DFT results

At the r²SCAN level, O4Sr3Zn (I-42m) shows a crystallographic density Dx of 4.903 g cm⁻³, a mean NN distance of 2.174 Å, a unit cell dimension a of 5.989 Å, a lattice parameter c of 7.407 Å and an average distance from the Sr site to its 4 nearest neighbors of 2.428 Å.

At the r²SCAN level, BiGaIn3P3 (Cm) shows a crystallographic density Dx of 5.509 g cm⁻³, a mean NN distance of 2.529 Å, a unit cell dimension a of 14.04 Å, a cell parameter along the b axis of 4.219 Å, a lattice parameter c of 7.394 Å and a cell angle beta (conventional cell) of 99.66 degrees.

According to r²SCAN, Cu4Rh (I4/mmm) has a crystallographic density Dx of 9.884 g cm⁻³, a mean NN distance of 2.528 Å, a unit cell dimension a of 2.613 Å, a lattice parameter c of 17.57 Å and an average distance from the Rh site to its 12 nearest neighbors of 2.615 Å.

According to rVV10, S2SeTeTi2 (P3m1) has a crystallographic density Dx of 4.496 g cm⁻³, a mean NN distance of 2.523 Å, a unit cell dimension a of 3.563 Å, a lattice parameter c of 12.31 Å and an average distance from the Ti site to its 6 nearest neighbors of 2.572 Å.

At the r²SCAN level, MnPtRhSn (F-43m) shows a crystallographic density Dx of 12.32 g cm⁻³, a mean NN distance of 2.743 Å, a unit cell dimension a of 6.335 Å and an average distance from the Sn site to its 8 nearest neighbors of 2.743 Å.

According to r²SCAN, MgCdZn2S4 (P-42m) has a crystallographic density Dx of 3.786 g cm⁻³, a mean NN distance of 2.386 Å, a unit cell dimension a of 5.549 Å, a lattice parameter c of 5.636 Å and an average distance from the S site to its 4 nearest neighbors of 2.417 Å.

At the PBEsol level, AuCe2Si2Zn (P-6m2) shows a crystallographic density Dx of 8.022 g cm⁻³, a mean NN distance of 2.669 Å, a unit cell dimension a of 4.206 Å, a lattice parameter c of 8.091 Å and an average distance from the Ce site to its 12 nearest neighbors of 3.160 Å.

At the r²SCAN level, Cl6Cs2NaRh (Fm-3m) shows a crystallographic density Dx of 3.667 g cm⁻³, a mean NN distance of 2.665 Å, a unit cell dimension a of 10.31 Å and an average distance from the Na site to its 6 nearest neighbors of 2.788 Å.

At the r²SCAN level, hcp zinc (relaxed from Cmcm) shows a crystallographic density Dx of 7.562 g cm⁻³, a mean NN distance of 2.619 Å, a unit cell dimension a of 2.619 Å, a lattice parameter c of 4.834 Å and a closest interatomic contact involving zinc of 2.619 Å. As measured, Zn (P63/mmc) has a density of 7130 kg/m³ (293 K) and a = 2.665, c = 4.947 Å (293 K).

At the r²SCAN level, Fr2ZnH4 (I4/mmm) shows a crystallographic density Dx of 6.252 g cm⁻³, a mean NN distance of 2.193 Å, a unit cell dimension a of 4.307 Å, a lattice parameter c of 14.76 Å and an average distance from the Zn site to its 6 nearest neighbors of 1.995 Å.

At the r²SCAN level, SSe2Sn5Te2 (R3m) shows a crystallographic density Dx of 5.917 g cm⁻³, a mean NN distance of 2.936 Å, a unit cell dimension a of 4.315 Å, a lattice parameter c of 54.23 Å and an average distance from the Sn site to its 6 nearest neighbors of 3.088 Å.

According to PBEsol, Ni2Si3 (P63/mmc) has a crystallographic density Dx of 5.244 g cm⁻³, a mean NN distance of 2.304 Å, a unit cell dimension a of 3.651 Å, a lattice parameter c of 11.06 Å and an average distance from the Ni site to its 8 nearest neighbors of 2.344 Å.

At the r2SCAN+rVV10 level, BaBr6Ge2 (C2/m) shows a crystallographic density Dx of 4.230 g cm⁻³, a mean NN distance of 2.837 Å, a unit cell dimension a of 17.02 Å, a cell parameter along the b axis of 4.275 Å, a lattice parameter c of 8.254 Å and a cell angle beta (conventional cell) of 95.22 degrees.

According to r²SCAN, Al4As3In3P4 (R3m) has a crystallographic density Dx of 4.007 g cm⁻³, a mean NN distance of 2.457 Å, a unit cell dimension a of 4.052 Å, a lattice parameter c of 70.04 Å and an average distance from the As site to its 4 nearest neighbors of 2.546 Å.

According to PBEsol, Gd3GaO6 (R3) has a crystallographic density Dx of 7.929 g cm⁻³, a mean NN distance of 2.096 Å, a unit cell dimension a of 5.652 Å, a lattice parameter c of 14.47 Å, a mean bond length at the Ga site for 6-fold coordination of 2.039 Å and a mean bond length at the Gd site for 6-fold coordination of 2.313 Å.

At the r²SCAN level, As2InNaO7 (C2) shows a crystallographic density Dx of 4.543 g cm⁻³, a mean NN distance of 1.773 Å, a unit cell dimension a of 6.986 Å, a cell parameter along the b axis of 8.843 Å, a lattice parameter c of 4.829 Å and a cell angle beta (conventional cell) of 101.6 degrees.

At the r²SCAN level, La2NiO2 (I4/mmm) (remark: doubtful: the cell's symmetry or starting geometry may have kept it from a lower structure) shows a crystallographic density Dx of 7.201 g cm⁻³, a mean NN distance of 2.367 Å, a unit cell dimension a of 3.573 Å, a lattice parameter c of 13.31 Å and an average O-site bond length (first coordination sphere) of 2.268 Å.

At the r²SCAN level, BeCdHg2Te4 (P-42m) shows a crystallographic density Dx of 6.754 g cm⁻³, a mean NN distance of 2.620 Å, a unit cell dimension a of 6.344 Å, a lattice parameter c of 6.311 Å and an average distance from the Be site to its 4 nearest neighbors of 2.491 Å.

According to r²SCAN, SrRhZnAl2 (I4mm) has a crystallographic density Dx of 5.151 g cm⁻³, a mean NN distance of 2.646 Å, a unit cell dimension a of 4.221 Å, a lattice parameter c of 11.21 Å and an average distance from the Rh site to its 5 nearest neighbors of 2.501 Å.

According to r²SCAN, CO3Ta4 (Pm-3m) has a crystallographic density Dx of 14.64 g cm⁻³, a mean NN distance of 2.232 Å, a unit cell dimension a of 4.463 Å, a mean bond length at the C site for 6-fold coordination of 2.232 Å and a mean bond length at the O site for 6-fold coordination of 2.232 Å.

At the r²SCAN level, GePRu2Sc (I4mm) shows a crystallographic density Dx of 7.409 g cm⁻³, a mean NN distance of 2.456 Å, a unit cell dimension a of 4.078 Å, a lattice parameter c of 9.451 Å and an average distance from the Sc site to its 18 nearest neighbors of 3.167 Å.

At the HSE06 level, ClF2Li3 (P-3m1) shows a crystallographic density Dx of 2.397 g cm⁻³, a mean NN distance of 2.178 Å, a unit cell dimension a of 3.153 Å, a lattice parameter c of 7.584 Å and an average distance from the Li site to its 6 nearest neighbors of 2.223 Å.

At the HSE06 level, NaBiTi2O6 (Pmm2) shows a crystallographic density Dx of 5.504 g cm⁻³, a mean NN distance of 1.943 Å, a unit cell dimension a of 3.764 Å, a cell parameter along the b axis of 7.574 Å, a lattice parameter c of 4.484 Å and an average distance from the Na site to its 4 nearest neighbors of 2.488 Å. Measurements on Na0.5Bi0.5TiO3 (alloy, rhombohedral perovskite, R3c) find a density of 6.01 g/cm³ (ceramic, X-ray density, powder XRD Rietveld).

At the r²SCAN level, ZnAu3 (Pm-3m) shows a crystallographic density Dx of 16.35 g cm⁻³, a mean NN distance of 2.867 Å, a unit cell dimension a of 4.055 Å and an average distance from the Au site to its 12 nearest neighbors of 2.867 Å.

According to PBEsol, copper monosulfide (F-43m) has a crystallographic density Dx of 4.717 g cm⁻³, a mean NN distance of 2.219 Å, a unit cell dimension a of 5.125 Å and an average distance from the Cu site to its 4 nearest neighbors of 2.219 Å. Experimentally, CuS (hexagonal, P63/mmc) has a density of 4.68 g/cm³ (293 K). Experimentally, CuS (zincblende, F-43m) has a = 5.387 Å (film, electron diffraction).

At the HSE06+D3 level, Al4Cl4S3Se (P3m1) shows a crystallographic density Dx of 2.385 g cm⁻³, a mean NN distance of 2.161 Å, a unit cell dimension a of 7.324 Å, a lattice parameter c of 6.368 Å, a mean bond length at the S site for 3-fold coordination of 2.304 Å and a mean bond length at the Se site for 3-fold coordination of 2.416 Å.

At the r²SCAN level, Ba2Cl6CsNa (R3) shows a crystallographic density Dx of 2.897 g cm⁻³, a mean NN distance of 2.989 Å, a unit cell dimension a of 7.877 Å, a lattice parameter c of 20.59 Å and an average distance from the Ba site to its 6 nearest neighbors of 3.067 Å.

At the r²SCAN level, Ga6LaZn (P4/mmm) shows a crystallographic density Dx of 6.659 g cm⁻³, a mean NN distance of 2.650 Å, a unit cell dimension a of 4.551 Å, a lattice parameter c of 7.495 Å and an average distance from the Zn site to its 8 nearest neighbors of 2.619 Å.

At the r²SCAN level, AlGaSc (I4/mmm) shows a crystallographic density Dx of 4.307 g cm⁻³, a mean NN distance of 2.764 Å, a unit cell dimension a of 3.956 Å, a lattice parameter c of 13.96 Å and an average distance from the Ga site to its 9 nearest neighbors of 2.785 Å.

According to PBEsol, CLa2 (P4/mmm) has a crystallographic density Dx of 6.390 g cm⁻³, a mean NN distance of 2.620 Å, a unit cell dimension a of 3.821 Å, a lattice parameter c of 5.159 Å and an average distance from the C site to its 6 nearest neighbors of 2.661 Å.

At the HSE06 level, AlBiO3 (Amm2) shows a crystallographic density Dx of 8.444 g cm⁻³, a mean NN distance of 1.921 Å, a unit cell dimension a of 3.704 Å, a cell parameter along the b axis of 5.412 Å, a lattice parameter c of 5.572 Å and an average distance from the Al site to its 5 nearest neighbors of 1.897 Å. Experiment gives AlBiO3 (perovskite, R3c) a density of 8.201 g/cm³ (from unit-cell volume).

According to r²SCAN, AlCaGaLa (F-43m) has a crystallographic density Dx of 4.354 g cm⁻³, a mean NN distance of 3.244 Å, a unit cell dimension a of 7.492 Å and an average distance from the Al site to its 8 nearest neighbors of 3.244 Å.